Q: What does PBEsol give for the (110) cubic Cs2SiF6 surface (space group Fm-3m) (9.4 Å film)?
A: The E_surf is 0.16 J m⁻².

Q: What does r²SCAN give for Sr-site Ba (next to 6 Te) in cubic ordered SrTe0.75S0.25 (space group Pm-3m) (1 in 16)?
A: The lattice parameter along the a axis is 6.595 Å, the doped-site bond distance d_avg, averaged over the 6 nearest neighbours is 3.363 Å and the per-atom volume change ΔV/V0 is 1.280 %.

Task: estimate the r²SCAN result for Cd-site Ga in antiperovskite Ni3CdC (space group Pm-3m) (1 in 8) (remark: doubtful).
Answer: N(E) within ~0.4 eV of EF 0.585 states/eV per atom

Q: What does PBE0@PBE give for a two-dimensional (2D) nanosheet of rhombohedral CdCl2 (space group R-3m) (3 layers)?
A: The ionization potential is 9.34 eV.

Task: estimate the PBE result for Sn4GeC3 (space group P-43m).
Answer: incompressibility 91 GPa

Task: estimate the revTPSS result for S-site Br in a sheet of WSSe (1 in 12) (remark: doubtful).
Answer: E_vac − EF 3.94 eV

Q: What does PET-OMAD-S (machine-learned potential) give for neutral antisite Mg on the P sublattice in tetragonal MgPd5P (space group P4/mmm) (28-atom cell, from the pure elements)?
A: The defect formation enthalpy ΔHf is 2.23 eV.

Task: estimate the HSE06@PBE result for orthorhombic Li2PdO2 (space group Immm).
Answer: computed minimum direct energy gap 3.566 eV

Task: estimate the LDA result for ZrVSi2 (space group Pmn21).
Answer: atomic volume 14.8 Å3/atom

Task: estimate the PBE0@PBE result for a neutral P-on-In antisite in CuPt-ordered InGaP2 (space group R3m) (28-atom cell).
Answer: computed E_LUMO − E_HOMO 1.277 eV

Q: What does PET-OMat-S (machine-learned potential) give for GaAl2 (space group I4/mmm)?
A: The formation energy from the elements is 0.03 eV per atom.

Task: estimate the WC result for the (11-20) rhombohedral BaPbH6 surface (space group R-3m) (10.9 Å film) (remark: doubtful: it includes the strain energy of another functional's geometry).
Answer: E_surf 0.28 J m⁻²

Q: What does r²SCAN give for neutral antisite Ga on the Al sublattice (site 2 of 4) in triclinic GaAl2P2As (space group P1) (24-atom cell, from the pure elements) (remark: doubtful: it includes the strain energy of another functional's geometry)?
A: The defect formation enthalpy ΔHf is 0.45 eV.

Task: estimate the revPBE result for the (10-10) wurtzite AlAs surface (space group P63mc) (10.5 Å film).
Answer: electron affinity χ 3.46 eV
In experiments on AlAs (F-43m), the electron affinity is 3.5 eV (300 K).

Q: What does rev-vdW-DF2 give for a neutral H interstitial in trigonal TiPtSSe3 (space group P3m1) (24-atom cell) (remark: doubtful)?
A: The N(E) within ~0.4 eV of EF is 0.345 states/eV per atom.

Task: estimate the HSE06@PBE result for the (100) surface of LaAgOS (space group P4/nmm) (8.1 Å film).
Answer: computed minimum direct energy gap 2.278 eV

Task: estimate the TPSS result for 2H-SiC (space group P63mc).
Answer: computed largest energy gap near the Fermi level 2.227 eV and computed E_LUMO − E_HOMO 2.227 eV
Measurements on SiC (P63mc) find a band gap of 3.3 eV (2H).

Task: estimate the PBEsol result for the (001) orthorhombic WMo2Si6 surface (space group C222) (13.2 Å film).
Answer: average nearest-neighbor distance ⟨dNN⟩ 2.506 Å, film thickness measured between the outermost atomic centers 11.04 Å and shortest interatomic distance 2.430 Å

Q: What does PBEsol give for the (001) orthorhombic WMo2 surface (space group Fmmm) (6.7 Å film)?
A: The N(E) within ~0.2 eV of EF is 0.940 states/eV per atom.

Q: What does LDA give for the (010) orthorhombic ZnAsS surface (space group Pnma) (5.5 Å film)?
A: The E_vac − EF is 4.91 eV.

Q: What does PBE give for the (110) tetragonal RuCuAl2 surface (space group P4/mmm) (6.4 Å film)?
A: The E_vac − EF is 4.70 eV.

Task: estimate the r²SCAN result for trigonal Sr6Mg11AlSb12 (space group P31m) (remark: doubtful).
Answer: maximum spin magnetic moment on a single atom 0.004 μB

Q: What does rev-vdW-DF2 give for Te-site I (site 2 of 3) in trigonal ordered W0.5Mo0.5Se0.5Te1.5 (space group P3m1) (1 in 12)?
A: The substitution energy is 0.73 eV.

Q: What does PBEsol give for the (001) rocksalt InAs surface (8.5 Å film)?
A: The E_surf is 0.48 J m⁻².
When InAs (F-43m) is measured, the surface energy is 0.43 J/m² (single crystal, (110) face, indentation).